Simulation summary

## AlN(10-10) passivated with one OH group on every outermost Al and one H atom on every outermost N, band of the bend of NH bonded to three Al (the 3rd highest in wavenumber of 3 such; 2 modes per cell) at the reacting site after the step O-H* + MoO2Cl2 → O-MoO2Cl* + HCl, cell area 0.9 nm²
rev-vdW-DF2 results
remark: the product may have lower forms
harmonic vibrational frequency (intensity-weighted average): 872 cm⁻¹

## alpha-cristobalite SiO2 (101) surface carrying 4.9 × 10¹⁴ single silanols/cm², loss peak (mostly the O-H stretch of hydrogen-bonded OH bonded to Si) in the infrared difference spectrum (after less before, reacting groups only, field normal to the surface, 20 cm-1 line width) of the step Hf-O-H* + Zr(NMe2)4 → Hf-O-Zr(NMe2)3* + HNMe2 (earlier: HfCl4 binds at O-H and loses Cl as HCl, then H2O replaces the grafted group's Cl with OH, releasing HCl (three times)), cell area 1.6 nm²
r2SCAN+rVV10 results
remark: such values missed their lab check in r2SCAN+rVV10; the product may have lower forms
ν̃_harm: 3357 cm⁻¹

## bare molybdenum (110) substrate, band of the rock of CH3 bonded to N (the highest in wavenumber of 4 such; one mode per cell) at the reacting site after the step SiMe3(NMe2) → SiMe3* + NMe2*, cell area 1.1 nm²
rev-vdW-DF2 results
remark: such values missed their lab check in r2SCAN+rVV10; the product may have lower forms
ν̃_harm: 1156 cm⁻¹

## GaN, Fe–Li complex (Fe_Ga–Li_Ga), charge -2, Cs symmetry, local vibrational mode: the highest of 9, mostly of atoms other than the defect's Li
PBEsol at r2SCAN's lattice results
remark: may lie within the host's longitudinal optical band
ν_harm: 733 cm⁻¹